Calculated properties

cubic UK2Br6 in Fm-3m, cubic was studied in PBEsol, where its largest spin moment on one atom equals 1.920 μB.

Fe3Sn2Ge in P6/mmm (spins 120° order) was studied in LDA, where its largest spin moment on one atom equals 1.385 μB and its energy relative to the parallel start equals 163.8 meV per Fe atom.

trigonal CrCdTlI6 in P312, trigonal was studied in rSCAN, where its largest spin moment on one atom equals 2.906 μB.

Within HSE06, rhombohedral HoNaS2 in R-3m, rhombohedral (remark: not the ground state) is found to have a largest spin moment on one atom of 3.953 μB.

trigonal VTiZr2S8 in P-3m1, trigonal (P = 1 GPa) was studied in r2SCAN+D3(BJ)+SOC, where its largest spin moment on one atom equals 1.311 μB and its largest orbital moment on one atom, in size equals 0.016 μB.

Within HISS, U3O8 in Cmmm (+1.5% biaxial strain in the (010) plane) is found to have a largest spin moment on one atom of 0.857 μB.

Within PBEsol, monoclinic MoV2SrO8 in C2/m, monoclinic (-1.5% isotropic strain within the (010) plane) is found to have a largest spin moment on one atom of 0.929 μB, an energy relative to the unstrained cell of 2.374 meV/atom and a mean in-plane stress, positive in tension of -1.520 GPa.

Within LDA+U, monoclinic C4H16Cl4FeN2 in P2_1/c, monoclinic (P = 1 GPa) is found to have a largest spin moment on one atom of 3.607 μB.